Computed values

wurtzite zinc monoxide, (Li_{i} + Li_{Zn}) complex, charge state 0, Cs symmetry / PBEsol at r2SCAN's lattice (remark: the structure may be metastable in r2SCAN) / 2nd smallest bond length r(Li–O) at the defect centre: 1.819 Å / smallest bond length r(Li–O) at the defect centre: 1.815 Å
monoclinic gallium sesquioxide, Li_{i}, charge state +1, Cs symmetry / r²SCAN / smallest bond length r(Li–O) at the defect centre: 1.740 Å / total spin magnetic moment: 0 Bohr magnetons